DFT results

Calculations on Zr single atom + 2 V_Se2 (adjacent columns) in free-standing 1H-MoSe2 monolayer with r2SCAN+rVV10 (remark: this method missed its lab check) yield an energy relative to the free atom (at the transition state for passing through) of -5.92 eV, an energy relative to bulk Zr (at the transition state for passing through) of 0.04 eV and an energy relative to an adatom on the pristine sheet (at the transition state for passing through) of -3.54 eV.

With RPBE//rev-vdW-DF2, we obtain for the reaction Si3H8* → SiH3SiH2* + SiH3* on Si-terminated CoSi2(111) precovered with 1.3 iPr-amd per nm² (1.49 nm² cell, iPr-amd: N,N'-diisopropylacetamidinate) (remark: a lower path, on which other bonds change too, may exist; only an estimate, as no saddle converged; the reactant is unbound in this method, so this means little) an activation barrier from the adsorbed reactant of 1.65 eV.

With r2SCAN with a full core hole, we obtain for an O atom (neighbours Ga at 1.87 Å (which has 4 O), Zn at 1.96 Å (4 O), Zn at 1.99 Å (4 O), Ga at 2.21 Å (5 O)) in amorphous Ga-Zn oxide (Ga:Zn = 1:5) (defect-free, quenched sample 6, 1 eV broadening, energy scale calibrated to ZnO's measured peak) (remark: not checked against measurements; a learned potential made the glass) a peak cross-section of the O K-edge absorption (1st of 3 peaks) of 1.10 Mb, a peak cross-section of the O K-edge absorption (2nd of 3 peaks) of 0.62 Mb and a peak cross-section of the O K-edge absorption (3rd of 3 peaks) of 0.38 Mb.

With DFT-HSE06, we obtain for the B_Ga-V_Ga complex in hexagonal GaN (lowest formation energy configuration for each q) (remark: the spin is unsure; not checked against measurements) a relaxation volume (charge 0) of -9.8 Å³, a slope of the formation energy with tensile biaxial strain in the (001) plane (charge 0) of 156 meV/%, a slope of the formation energy with tensile strain under uniaxial stress along [100] (charge 0, minimum over orientations) of 11 meV/% and a slope of the formation energy with tensile strain under uniaxial stress along [100] (charge 0, maximum over orientations) of 81 meV/%.

Calculations on an extra Ta atom in amorphous Ru50Ti50 (relaxed from the largest voids, mean over sites) with DFT-r2SCAN (remark: this method missed its lab check; a learned potential made the glass; single hops understate the barrier to diffusion) yield a barrier of the easiest single hop of 1.12 eV.

Calculations on an O vacancy near the interface of amorphous Al2O3 on monolayer WSe2 (2.1 Å into the amorphous Al2O3 from interface 2, at a site bonded to 3 Al, Fermi level at the VBM of monolayer WSe2, against O2 molecules) with r2SCAN+rVV10 (remark: one site in one model; not converged with the cell's size; a lower structure may be missing; not checked against measurements) yield a formation energy (charge +2) of 7.51 eV.

Calculations on the recoil ejection of SiF from the surface of reconstructed a-Si3N4 surface with NH2 and NH groups, further modified with 0.9 HF per nm² (outward momentum normal to the surface imparted to the entire SiF moiety, attached via 3 Si–N bonds with its Si lying 2.60 Å beneath the topmost atom, 1.16 nm² simulation cell, 0 K) with HSE06 on r2SCAN geometries (remark: not checked against measurements; a learned potential made the glass) yield a frozen-atom removal energy (to take neutral SiF far away with every atom frozen) of 12.82 eV.

Calculations on Ge on Al's site next to Ge on Al's site in alpha-Al2O3 (space group R-3c) (charge -1, spin 1/2, about C1 symmetry, nucleus: Ge with 6 O at 1.90 to 2.14 Å, part of the defect and with the most spin) with DFT-HSE06 (remark: this charge is never the stable one; the isotropic part lacks core polarization) yield a principal ⁷³Ge hyperfine value (smallest in size) of -1510 MHz, a principal ⁷³Ge hyperfine value (middle in size) of -1510 MHz and a principal ⁷³Ge hyperfine value (largest in size) of -1519 MHz.

Calculations on a single Si atom on freestanding graphene with a pore formed by removing one C₆ ring and replacing the 6 edge atoms with O with r2SCAN+rVV10 (remark: barely checked against measurements) yield a binding energy (at its deepest site, against the free atom, positive if bound) of 2.78 eV.

With DFT-r2SCAN, we obtain for a Ga atom (neighbours O at 1.77, 1.87, 1.88 and 2.06 Å; nearest metal Ga at 2.95 Å; 2.31 Å from the defect) at an O vacancy (charge +2; the missing O was bonded to 1 In and 2 Ga; nearest metals Ga at 2.1 Å, Ga at 2.3 Å, In at 2.4 Å, Ga at 3.1 Å and Ga at 3.2 Å) in a-InGaO (In:Ga = 1:5) (remark: such values missed their lab check; a learned potential made the glass; includes a lasting rearrangement of the glass) a quadrupole coupling C_Q of ⁷¹Ga of -21.2 MHz and a field-gradient asymmetry η of 0.81.

With rev-vdW-DF2, we obtain for the band of the O-H stretch of hydrogen-bonded OH bonded to Ge (mixed with the O-H stretch of hydrogen-bonded OH bonded to Si; the lower in wavenumber of 2 such; one mode per cell) at the reacting site before the step Ge-O-H* + Hf(NMe2)4 → Ge-O-Hf(NMe2)3* + HNMe2 (earlier: GeCl4 binds at O-H and loses Cl as HCl, then H2O replaces the grafted group's Cl with OH, releasing HCl (three times)) on α-cristobalite SiO2(101) with 4.9 single silanols per nm² (1.6 nm² cell) (remark: such values missed their lab check in r2SCAN+rVV10) a harmonic wavenumber of 3201 cm-1.

With DFT-r2SCAN, we obtain for near-interfacial oxygen vacancy in the Si2N2O/Si(001) system (1.9 Å inside amorphous Si2N2O from interface 1, site with 2 bonds to Si, E_F set at E_V of Si, exchange with O2 molecules) (remark: one site in one model; not checked against measurements) a formation energy (charge +2) of 7.31 eV, a formation energy (charge +1) of 7.46 eV and a formation energy (charge 0) of 5.23 eV.

Calculations on an In atom (neighbours O at 2.06, 2.09, 2.16, 2.16 and 2.19 Å; nearest metal Zn at 2.99 Å; 4.42 Å from the defect) at an O vacancy with one H 3.0 Å away (charge 0; as H on metal; the missing O was bonded to 2 In and 2 Zn; the metals nearest to the vacant site are In at 1.8 Å, Zn at 2.1 Å, Zn at 2.1 Å, Zn at 2.5 Å and Zn at 3.4 Å) in amorphous phase of In-Ga-Zn-O with 2:1:3 cation stoichiometry with HSE06 on r2SCAN geometries (remark: a learned potential made the glass; the structure isn't a minimum in HSE06; this form is never the stable one in HSE06) yield a net s spin on the atom (in its PAW sphere) of 0.003 electrons, a net p spin on the atom (in its PAW sphere) of 0.002 electrons and a net d spin on the atom (in its PAW sphere) of 0.001 electrons.

With DFT-HSE06, we obtain for N on O's site near the interface of amorphous SiO2 on β-Ga2O3(-201) (β-Ga2O3, d = 3.1 Å from interface 1) (remark: one site in one model; shallow levels aren't counted) a stable charge with the Fermi level at the VBM of β-Ga2O3 of 1 e and a stable charge with the Fermi level at the CBM of β-Ga2O3 of -1 e.

Calculations on the reaction CH3OH* → CH3* + OH* on Rh(111) precovered with 1.9 (EtCp) per nm² (1.57 nm² of surface per periodic cell) with harmonic transition-state theory on rev-vdW-DF2 (remark: this method missed its lab check on clean surfaces' barriers) yield a log10 of the forward rate constant in s⁻¹ (200 °C) of -9.1, a log10 of the forward rate constant in s⁻¹ (300 °C) of -5.4, a log10 of the forward rate constant in s⁻¹ (400 °C) of -2.7, a log10 of the backward rate constant in s⁻¹ (300 °C, per site at unit coverages) of -6.2 and a log10 of the reaction probability per collision from the gas (300 °C, if the layer doesn't block it) of -15.8.

Calculations on S diffusion along the coincidence interface of Cu(111) with Si-terminated 3C-SiC(111) (coincidence-site match of 13:9 surface cells, θ = 13.9°, SiC strain -1.4%, -1.4%) with RPBE (remark: the same calculation in r2SCAN missed its lab check; an idealized interface) yield a segregation energy from its most stable site in bulk Cu (negative if bound) of -1.27 eV.

Calculations on the first transition state in the aqueous cleavage of the Si-O bond of Si(OSiH3)3-OSiH3 (a cluster model of SiO2) by HF with H3PO4 (3 further explicit waters, etchant at 1 mol/L, its parts already together, associative path; at this point: Si-F forms and H transfer) with ωB97M-V/SMD//B3LYP-D4 yield a Si-O Wiberg bond order (bond to the leaving group) of 0.59, an intrinsic atomic orbital charge on the central Si of 1.89 e, an intrinsic atomic orbital charge on the leaving O of -1.00 e and a Si-F Wiberg bond order (forming bond) of 0.25.

With rev-vdW-DF2, we obtain for the reaction Ni(CH2CHCH2)(Cp)* → Ni(CH2CHCH)(Cp)* + H* on Al/Ni-terminated NiAl(110) precovered with 10.7 H per nm² (0.94 nm² of surface per periodic cell) (remark: this method missed its lab check on clean surfaces' barriers; the barrier may be too high, as the path starts above the reactants' lowest state) an activation barrier from the adsorbed reactant of 1.30 eV, an energy of the transition state relative to the gas-phase reactant of 0.74 eV and an energy of the transition state less that on the clean surface, both relative to the gas of 0.38 eV.

With DFT-r2SCAN, we obtain for H trapped at a vacancy of Ta in TaSi2 (space group P6222) (H next to 2 Si and 1 Ta) (remark: not checked against measurements) a binding energy of interstitial H to the vacancy (positive if they attract, without zero-point energy) of 0.57 eV and a binding energy of interstitial H to the vacancy (positive if they attract, with zero-point energy) of 0.59 eV.

With DFT-r2SCAN, we obtain for wurtzite ZnO:Ga with 4.17% cation-site substitution and 2.08% of cation sites vacant for charge compensation (stress-free, single Zn45Ga2O48 special quasirandom structure, collective polarization reversal through the hexagonal-BN-like intermediate) a spontaneous polarization (half the charge switched along c) of 84.4 μC/cm².

Calculations on the reaction Mg* + 2 F* + PEt3(g) → Mg vacancy + MgF2(PEt3)(g) at a top Mg atom (originally bonded to 5 F) on MgF2(110) (1.58 nm² cell) with HSE06-D3(BJ)//r2SCAN+rVV10 (remark: not checked against measurements) yield an overall reaction energy per atom removed of 4.69 eV.

Calculations on a C vacancy (charge 0; 0.8 Å into the 4H-SiC from the interface; nearest its centre are O at 0.4 Å, Si at 1.7 Å and Si at 1.9 Å) in a stack of SiO2 on (11-20)-oriented SiC (4H polytype) with PBEsol on HSE06 geometries (remark: atoms' shifts narrowly missed their lab check; one small model of the interface; atoms move off their sites) yield an initial-state C 1s binding-energy shift caused by the defect (one atom 3.1 Å from the defect's centre, the higher in value of 2 sorts there) of 0.00 eV, an initial-state C 1s binding-energy shift caused by the defect (mean over 2 atoms 3.2 Å from the defect's centre) of 0.15 eV and an initial-state Si 2p binding-energy shift caused by the defect (one atom 3.2 Å from the defect's centre) of -0.31 eV.

With BEEF-vdW on rev-vdW-DF2 geometries, we obtain for an ordered monolayer of the alcohol C10H5F17O (R-OH → RO* + ½ H2, R = 1H,1H,2H,2H-perfluorodecyl) on bare Ir(111) (2.24 molecules per nm², 1 per cell) (remark: not checked against measurements; a thicker slab probably binds a little more strongly) a reaction energy per molecule (from the uncoated surface and the gas, negative if favourable) of -0.42 eV.

Calculations on an O atom (bonded to 3 Ga; 3.60 Å from the defect) at an O vacancy (charge +2; the missing O was bonded to 2 In and 2 Ga; nearest metals Ga at 2.0 Å, Ga at 2.1 Å, In at 2.4 Å, In at 2.5 Å and Ga at 3.2 Å) in a-InGaO (In:Ga = 1:1) with DFT-r2SCAN (remark: not checked against measurements; a learned potential made the glass; without the cell's charged background, about 0.2 eV higher per unit of positive charge; with the core hole its sign may differ) yield an initial-state O 1s binding-energy shift (relative to its element's mean in the defect-free film) of 0.69 eV and an initial-state O 1s binding-energy shift (relative to the same atom without the defect) of 0.49 eV.